Computed values

r2SCAN+rVV10 gives Pca2₁ ZrO$_2$ with Si on 6.25% of cation sites, the dopants filling neighbouring cation planes one after another along b (zero stress, Zr$_{30}$Si$_2$O$_{64}$ supercell, homogeneous switching via Pbcm with O atoms crossing the cation planes) a mean anion shift relative to the cation sublattice of 0.833 Å and a Z* of an anion averaged over its travel of -2.03 e. r2SCAN+rVV10 gives polar orthorhombic (Pca21) HfO2 with La on 3.12% of the cation sites, Sc on 3.12% of the cation sites and compensating vacancies on 1.56% of the O sites (stress-free, one quasi-random Hf30LaScO63 cell, uniform polarization reversal with oxygen crossing the cation planes, through Pbcm) a mean anion shift relative to the cation sublattice of 0.685 Å and a Z* of an anion averaged over its travel of -2.05 e. r2SCAN+rVV10 gives polar orthorhombic (Pca21) Hf0.5Zr0.5O2 with Y on 3.12% of the cation sites, Gd on 3.12% of the cation sites and compensating vacancies on 1.56% of the O sites (stress-free, one quasi-random Hf15Zr15YGdO63 cell, uniform polarization reversal with oxygen crossing the cation planes, through Pbcm) a mean anion shift relative to the cation sublattice of 0.702 Å and a Z* of an anion averaged over its travel of -2.02 e. r2SCAN+rVV10 predicts that Pca2₁ HfO$_2$ with 3.12% Ni on cation sites, compensated by vacancies on 1.56% of O sites (stress-free, single Hf$_{31}$NiO$_{63}$ special quasirandom structure, collective polarization reversal through the nonpolar tetragonal intermediate) (remark: the tetragonal structure is distorted) has a mean anion shift relative to the cation sublattice of 0.542 Å and a Z* of an anion averaged over its travel of -1.95 e. r2SCAN+rVV10 predicts that polar orthorhombic (Pca21) ZrO2 with Ce on 6.25% of the cation sites ((111) film at +3% biaxial strain, one quasi-random Zr30Ce2O64 cell, uniform polarization reversal with oxygen crossing the cation planes, through Pbcm) has a mean anion shift relative to the cation sublattice of 0.844 Å and a Z* of an anion averaged over its travel of -2.03 e. r2SCAN+rVV10 predicts that polar orthorhombic (Pca21) ZrO2 with Sc on 12.5% of the cation sites and Ta on 12.5% of the cation sites (stress-free, one quasi-random Zr24Sc4Ta4O64 cell, uniform polarization reversal with the polar and spacer layers swapping roles) has a mean anion shift relative to the cation sublattice of 0.572 Å and a Z* of an anion averaged over its travel of -1.97 e. r2SCAN+rVV10 predicts that wurtzite GaN alloyed with In at 33.3% of the cation sites ((0001) film, -1% biaxial strain, Ga$_{32}$In$_{16}$N$_{48}$ SQS cell, homogeneous polarization switching via the h-BN-like structure) has a mean anion shift relative to the cation sublattice of 1.351 Å and a Z* of an anion averaged over its travel of -2.94 e. r2SCAN+rVV10 predicts that polar orthorhombic (Pca21) Hf0.5Zr0.5O2 with Gd on 6.25% of the cation sites and compensating vacancies on 1.56% of the O sites ((111) film at -1% biaxial strain, one quasi-random Hf15Zr15Gd2O63 cell, uniform polarization reversal with the polar and spacer layers swapping roles) has a mean anion shift relative to the cation sublattice of 0.555 Å and a Z* of an anion averaged over its travel of -1.96 e. r2SCAN+rVV10 gives titanium-doped HfO$_2$ in the polar Pca2_1 phase, Ti on 6.25% of cation sites (zero pressure, single Hf$_{30}$Ti$_2$O$_{64}$ SQS realization, uniform (no nucleation or domain walls) switching via Pbcm with through-plane O displacement past the cations) a mean anion shift relative to the cation sublattice of 0.690 Å and a Z* of an anion averaged over its travel of -2.04 e. r2SCAN+rVV10 gives polar orthorhombic (Pca21) Hf0.5Zr0.5O2 with Y on 6.25% of the cation sites, Gd on 6.25% of the cation sites and compensating vacancies on 3.12% of the O sites (stress-free, one quasi-random Hf14Zr14Y2Gd2O62 cell, uniform polarization reversal with oxygen crossing the cation planes, through Pbcm) a mean anion shift relative to the cation sublattice of 0.770 Å and a Z* of an anion averaged over its travel of -2.01 e. r2SCAN+rVV10 gives polar orthorhombic HfO$_2$ (space group Pca2₁) ((111)-oriented film under +3% epitaxial (biaxial) strain, coherent switching in which polar and spacer layers interchange) a mean anion shift relative to the cation sublattice of 0.494 Å and a Z* of an anion averaged over its travel of -1.92 e. r2SCAN+rVV10 gives Pca2₁ HfO$_2$ with Si on 6.25% of cation sites, the dopants filling neighbouring cation planes one after another along b (uniform switching with interconversion of polar and spacer layers, Hf$_{30}$Si$_2$O$_{64}$ supercell, no external stress) a mean anion shift relative to the cation sublattice of 0.395 Å and a Z* of an anion averaged over its travel of -1.93 e. r2SCAN+rVV10 gives ZrO$_2$ (polar orthorhombic, Pca2_1) with Sc on 6.25% of cation sites and O-site vacancies of which 1.56% of O sites are compensating and 1.56% uncompensated (zero pressure, single Zr$_{30}$Sc$_2$O$_{62}$ SQS realization, uniform (no nucleation or domain walls) switching via Pbcm with through-plane O displacement past the cations) a mean anion shift relative to the cation sublattice of 0.719 Å and a Z* of an anion averaged over its travel of -2.01 e. r2SCAN+rVV10 gives Pca2₁ HfO$_2$ with 9.38% Ba on cation sites, compensated by vacancies on 4.69% of O sites (fully relaxed at zero stress, one Hf$_{29}$Ba$_3$O$_{61}$ special quasirandom structure, uniform switching path that exchanges the polar and spacer layers) (remark: a more distorted form of the stress-free polar phase is lower; includes an atom's hop to another site) a mean anion shift relative to the cation sublattice of 0.498 Å and a Z* of an anion averaged over its travel of -1.93 e. r2SCAN+rVV10 predicts that Pca2_1 ZrO$_2$:(Al,Gd) with 3.12% Al and 3.12% Gd on the cation sublattice and 1.56% charge-compensating V_O on the O sublattice (fully relaxed at zero stress, one Zr$_{30}$AlGdO$_{63}$ special quasirandom structure, uniform switching path that exchanges the polar and spacer layers) has a mean anion shift relative to the cation sublattice of 0.487 Å and a Z* of an anion averaged over its travel of -1.96 e. r2SCAN+rVV10 predicts that Pca2_1 HfO$_2$:(Y,Ce) with 6.25% Y and 3.12% Ce on the cation sublattice and 1.56% charge-compensating V_O on the O sublattice (zero pressure, single Hf$_{29}$Y$_2$CeO$_{63}$ SQS realization, uniform (no nucleation or domain walls) switching via Pbcm with through-plane O displacement past the cations) has a mean anion shift relative to the cation sublattice of 0.716 Å and a Z* of an anion averaged over its travel of -2.05 e. r2SCAN+rVV10 predicts that wz-Al$_{0.75}$Sc$_{0.25}$N:Ca,Hf with 2.08% Ca and 2.08% Hf as percentages of all cation sites (zero external stress, single Al$_{34}$Sc$_{12}$HfCaN$_{48}$ SQS cell, concerted ferroelectric switching via layered hexagonal geometry) has a mean anion shift relative to the cation sublattice of 1.088 Å and a Z* of an anion averaged over its travel of -3.00 e. r2SCAN+rVV10 gives polar orthorhombic (Pca21) HfO2 with Sr on 3.12% of the cation sites and compensating vacancies on 1.56% of the O sites ((111) film at 0% biaxial strain, one quasi-random Hf31SrO63 cell, uniform polarization reversal with oxygen crossing the cation planes, through Pbcm) a mean anion shift relative to the cation sublattice of 0.684 Å and a Z* of an anion averaged over its travel of -2.04 e. r2SCAN+rVV10 predicts that polar orthorhombic (Pca21) HfO2 with La on 6.25% of the cation sites and compensating vacancies on 1.56% of the O sites, with the dopants filling adjacent cation planes in turn, normal to the polar phase's c axis (stress-free, Hf30La2O63 cell, uniform polarization reversal with oxygen crossing the cation planes, through Pbcm) has a mean anion shift relative to the cation sublattice of 0.662 Å and a Z* of an anion averaged over its travel of -2.05 e. r2SCAN+rVV10 gives HfO$_2$ (polar orthorhombic, Pca2_1) with Y on 6.25% of cation sites and O-site vacancies of which 1.56% of O sites are compensating and 1.56% uncompensated (fully relaxed at zero stress, one Hf$_{30}$Y$_2$O$_{62}$ special quasirandom structure, uniform switching path that exchanges the polar and spacer layers) a mean anion shift relative to the cation sublattice of 0.549 Å and a Z* of an anion averaged over its travel of -2.07 e. r2SCAN+rVV10 gives N-doped Pca2₁ Hf$_{0.5}$Zr$_{0.5}$O$_2$ with N substituting on 3.12% of the anion sublattice and compensating O vacancies on 1.56% of O sites (stress-free, single Hf$_{16}$Zr$_{16}$O$_{61}$N$_2$ special quasirandom structure, collective polarization reversal through the nonpolar tetragonal intermediate) a mean anion shift relative to the cation sublattice of 0.534 Å and a Z* of an anion averaged over its travel of -1.97 e. r2SCAN+rVV10 predicts that Pca2₁ ZrO$_2$ with 6.25% Y on cation sites, compensated by vacancies on 1.56% of O sites (film orientation (001), biaxial strain 0%, one Zr$_{30}$Y$_2$O$_{63}$ SQS, switching path: uniform, polar ↔ spacer layer swap) has a mean anion shift relative to the cation sublattice of 0.524 Å and a Z* of an anion averaged over its travel of -1.97 e. r2SCAN+rVV10 predicts that polar orthorhombic HfO$_2$ (space group Pca2_1) with 6.25% of the cations replaced by Lu and 6.25% by Ta (fully relaxed at zero stress, one Hf$_{28}$Lu$_2$Ta$_2$O$_{64}$ special quasirandom structure, uniform switching path that exchanges the polar and spacer layers) has a mean anion shift relative to the cation sublattice of 0.573 Å and a Z* of an anion averaged over its travel of -1.95 e. r2SCAN+rVV10 gives polar orthorhombic Hf$_{0.5}$Zr$_{0.5}$O$_2$ (space group Pca2_1) with 3.12% of the cations replaced by Y and 3.12% by Ta (fully relaxed at zero stress, one Hf$_{15}$Zr$_{15}$YTaO$_{64}$ special quasirandom structure, uniform switching path that exchanges the polar and spacer layers) a mean anion shift relative to the cation sublattice of 0.571 Å and a Z* of an anion averaged over its travel of -1.96 e.